YErPd2As2P2 in P4mm, 1 + 1 superlattice by MACE-MPA-0 (machine-learned potential) -> ω_max(Γ) of the simulation cell 236.7 cm-1
YPtGe2 in Cmcm by PET-OMAD-S (machine-learned potential) -> ω_max(Γ) of the simulation cell 268.6 cm-1
La2TaNbO8 in Cm, 1 + 1 superlattice by MACE-MPA-0 (machine-learned potential) -> ω_max(Γ) of the simulation cell 791.3 cm-1